Computed values

crystal	system	method	remark	initial-state O 1s core-level shift (CLS) from the mean O binding energy in the defect-free film [eV]	O 1s binding energy shift without final-state effects, relative to the same atom in the absence of the defect [eV]
amorphous InGaZnO4 (cooled at 270 K/ps)	O atom (bonded to 2 Ga and 1 Zn; 3.02 Å from the defect) at an O vacancy holding one H (charge +1; as H on metal; the missing O was bonded to 2 In and 2 Ga; nearest metals Ga at 1.8 Å, In at 2.1 Å, Ga at 2.3 Å, In at 2.5 Å and In at 3.6 Å)	r²SCAN	not checked against measurements; a learned potential made the glass; without the cell's charged background, about 0.2 eV higher per unit of positive charge; with the core hole its sign may differ	0.64	0.07